DFT results

[HSE06] (001) TiTaSn surface (I4/mmm), slab thickness = 14.6 Å (remark: doubtful: it includes the strain energy of another functional's geometry): surface energy = 0.96 J m-2
[r2SCAN] Fe₆Co₄PdNi (P4mm), Mn_Co defect (next to 5 Co and 8 Fe), 12.5% Mn doping: D(E) averaged from about 0.4 eV below to about 0.4 eV above EF = 0.654 states/eV per atom, spin polarization near EF = -57.61 %, net spin magnetic moment per cell = 52.54 Bohr magnetons, maximum site-projected spin moment = 3.093 Bohr magnetons
[optB88-vdW] CaY3Zr2N6 (C2/m), (100) surface, 21.3 Å film: D(E) averaged from about 0.2 eV below to about 0.2 eV above EF = 0.142 states/eV per atom
[rSCAN] ScAsO₃ (R3m): mh* (harmonic average over directions) = 1.848 m_0
[OFR2] Si5C (Cmc21), O substituting for C, 1 in 6 (remark: doubtful: it includes the strain energy of another functional's geometry): substitution energy E_sub = -2.95 eV
[HSE06] Sr2MgS3 (P-3m1), (10-10) surface, 7.0 Å film: computed smallest valence-to-conduction band gap at the same k-point = 3.202 eV
[r²SCAN+rVV10] Ga2Al3P5 (I-4m2), Ge substituting for P (site 1 of 3), 1 in 25 (remark: doubtful): net spin magnetic moment per cell = 0.250 Bohr magnetons, maximum site-projected spin moment = 0.042 Bohr magnetons
[WC] Hf₂ZrNi (Pnma) (remark: doubtful: it includes the strain energy of another functional's geometry): E_form = -0.22 eV/atom
[PET-OMat-S (machine-learned potential)] MgSc₂Au (P4/mmm), Mn_Mg defect, sublattice concentration 1/8: substitution energy E_sub = 0.20 eV
[v2-sregTM] SrCa2Ga2 (P4/mbm), (101) surface, 7.7 Å film: vacuum work function = 2.90 eV
[PET-OMat-S (machine-learned potential)] Sc6O (P-31m), neutral O vacancy, 28-atom cell, Sc-rich: ΔEf = -0.04 eV
[PBEsol+DMFT] WCoGe2Si2 (P4/mmm): largest screened d-shell local moment in the paramagnetic phase = 0.111 Bohr magnetons, max. instantaneous d moment = 1.361 Bohr magnetons
[M06-2X] MgZn₆O₇ (Cm), neutral V_O defect (site 2 of 7), calculated in a cell of 28 atoms: computed width of the largest electronic gap close to EF = 5.020 eV, computed electronic gap between occupied and empty levels = 5.020 eV
[WC] (100) Pb₂Sn₂SeTe₃ surface (C2/m), slab thickness = 7.3 Å (remark: doubtful: it includes the strain energy of another functional's geometry): surface energy = 0.60 J m-2
[HSE06] MgCoNi2N (P2/m), C substituting for N, 1 in 6 (remark: doubtful: the cells may be in different spin or electronic states, so their differences needn't come from the stated change): D(E) averaged from about 0.4 eV below to about 0.4 eV above EF = 0.214 states/eV per atom, spin polarization near EF = -4.56 %, net spin magnetic moment per cell = 12.16 Bohr magnetons, maximum site-projected spin moment = 1.782 Bohr magnetons
[PBEsol] (100) CaGa₂SiN₄ surface (I4̄2m), slab thickness = 4.9 Å: surface energy = 2.01 J m-2
[PET-OMAD-S+D3(BJ) (machine-learned potential)] Al₂Se₅ (C2/m), sheet, 1 layer thick: cleaving energy = 0.50 J m-2
[r²SCAN+SOC] Y₄Rh₃Bi₈ (P4̄m2): D(E) averaged from about 0.4 eV below to about 0.4 eV above EF = 0.613 states/eV per atom
[PBEsol] Rb₂CaZn₂SeS₃ (Cm): speed of sound (shear waves, polycrystal) = 2.219 km/s, θD^el = 251.0 K
[rev-vdW-DF2] B₄PAsSb₂ (Pmm2): computed width of the largest electronic gap close to EF = 0.376 eV, computed electronic gap between occupied and empty levels = 0.376 eV
[HSE03] (001) CoPd₂ surface (C2/m), slab thickness = 11.9 Å (remark: doubtful: the cells may be in different spin or electronic states, so their differences needn't come from the stated change): net magnetic moment μ = 0.95 μ_B/atom
[PBEsol] fergusonite LuNbO4 (C2/c), Ca substituting for Lu, 1 in 4 (remark: doubtful: the moment doesn't fit the electron count, so bands are partly filled on this k-mesh): net spin magnetic moment per cell = 0.549 Bohr magnetons, maximum site-projected spin moment = 0.042 Bohr magnetons
[HSE06] Na₂CdSiSe₄ (I4̄2m): computed smallest valence-to-conduction band gap at the same k-point = 3.042 eV, mh* (harmonic average over directions) = 0.913 m_0
[HSE06+D3(BJ)] ZrHf₂Se₅S (Cm): mh* (harmonic average over directions) = 0.577 m_0
[evGW0@PBEsol] (100) SrS₃ surface (P4̄2₁m), slab thickness = 10.0 Å: computed energy gap = 3.33 eV
[PBEsol] Ti2V4W3 (P-3m1): average volume per atom = 14.5 Å3/atom
[PET-OMat-S (machine-learned potential)] WV₃SeTe₇ (R3m), neutral Se_Te defect (site 7 of 7), 36-atom supercell, elemental reference states (remark: doubtful: it includes the strain energy of another functional's geometry): ΔEf = -0.57 eV
[r2SCAN] (110) BaCa₃Ge₂ surface (Pmc2₁), slab thickness = 13.0 Å: ionization potential = 2.43 eV
[vdW-DF-cx] Zr3ZnN (Cmcm), (110) surface, 12.7 Å film (remark: doubtful: it includes the strain energy of another functional's geometry): surface energy = 2.52 J m-2
[rVV10] Sb2Se2Te (R3m), Cl substituting for Te, 1 in 7: substitution energy E_sub = -0.56 eV
[r2SCAN] (100) Pt₇AlGe₂ surface (I4/mmm), slab thickness = 6.0 Å: avg. NN distance rNN = 2.519 angstrom, extent of the slab's atomic coordinates along the surface normal = 4.381 angstrom, minimum nearest-neighbour distance = 2.433 angstrom
[HSE06] CaGa₂O₄ (Fd3̄m), Cd_Ca defect, sublattice concentration 1/4: computed width of the largest electronic gap close to EF = 4.171 eV, computed electronic gap between occupied and empty levels = 4.171 eV